DFT results

| formula | system | theory | remark | energy of segregation to the SiC free surface created by fracture, from a substitutional site in bulk NiAl (negative if exothermic) [eV] |
|---|---|---|---|---|
| Ti substituting for Al at the coincidence interface of NiAl(110) with Si-terminated 3C-SiC(111) | one solute atom per 1.16 nm², matched at 10:14 surface cells, rotated by 10.9°, SiC strained by 1.4% and -0.6% | r²SCAN | not checked against measurements; an idealized interface, with no sites tried inside the SiC; includes a transfer of charge that parted faces wouldn't have | 1.88 |